DFT results

bare W(110) versus amorphous SiO2 with 4.1 OH per nm², initial uptake of methoxo(methyl)bis(methylcyclopentadienyl)hafnium after the inhibitor aniline (100 Pa; a full layer wherever it stays), precursor at 10 Pa
functional: transition-state theory on optB88-vdW//r2SCAN+rVV10 (no better than guessing on published processes)
remark: r2SCAN+rVV10 missed its lab check on sticking probabilities; first steps on ideal surfaces, not a film's selectivity; one patch of a glass that a learned potential made; the reference surface relaxed to a lower form; the slab has a lower form; this approach missed its lab check on selectivity; uptake on W(110) may be too high
log10(R_W(110)/R_SiO2) for uptake at 150 °C: -2.4
log10(R_W(110)/R_SiO2) for uptake at 250 °C: -3.5
log10(R_W(110)/R_SiO2) for uptake at 350 °C: -4.2